| Compound | Space group | Case | Method | Remark | Formation enthalpy [eV] |
|---|---|---|---|---|---|
| ordered Sn0.125Ge0.3125Si0.5625 | P1 | neutral Si monovacancy (V_Si) (site 4 of 9), 32-atom supercell, referenced to the pure elements | optB88-vdW | doubtful: it includes the strain energy of another functional's geometry | 0.98 |
| ordered V3W0.5Mo0.5 | P4/mmm | neutral vanadium monovacancy (v_V) (site 2 of 3), 32-atom supercell, referenced to the pure elements | PET-OMat-S (machine-learned potential) | - | 2.71 |
| Mo5CuAl2 | P-4m2 | neutral Al-on-Mo antisite (next to 4 Al, 2 Cu and 8 Mo), 32-atom cell, from the pure elements | DFT (PBEsol) | - | -0.71 |
| K2TiRuO6 | Fm-3m | neutral Ti vacancy, 40-atom cell, from the pure elements | DFT (r2SCAN) | - | 11.10 |
| TaPt3S4Se4 | P3m1 | neutral Se monovacancy (V_Se) (site 4 of 4), 36-atom supercell, referenced to the pure elements | TM | doubtful: it includes the strain energy of another functional's geometry | 1.87 |
| TiNbMo2 | Fm-3m | neutral Mo-on-Nb antisite, 32-atom cell, from the pure elements | SG4 | doubtful: it includes the strain energy of another functional's geometry | -0.08 |
| MgY3Sc3Se8 | R-3m | neutral Sc vacancy, 30-atom cell, from the pure elements | hybrid DFT (HSE06) | doubtful: it includes the strain energy of another functional's geometry | 1.22 |
| RbLaTl2I6 | R3 | neutral Tl monovacancy (V_Tl) (site 2 of 2), 30-atom supercell, referenced to the pure elements | SevenNet-l3i5 (machine-learned potential) | - | 0.69 |
| CaRh6Ge3Sb | P-6m2 | neutral B at an interstitial site (B_i), 33-atom supercell, referenced to the pure elements | PET-OMat-S (machine-learned potential) | - | 1.07 |
| Ga6AlP5As2 | Cm | neutral As monovacancy (V_As) (site 2 of 2), 42-atom supercell, referenced to the pure elements | DFT (LDA) | doubtful: it includes the strain energy of another functional's geometry | 3.63 |
| NaSrRu2O6 | Pmc2_1 | neutral Na monovacancy (V_Na), 40-atom supercell, referenced to the pure elements | DFT (PBEsol) | doubtful | 2.84 |
| MgIn2GeO6 | R3 | neutral antisite In on the Mg sublattice (In_Mg), 40-atom supercell, referenced to the pure elements | SCAN | doubtful: it includes the strain energy of another functional's geometry | 4.51 |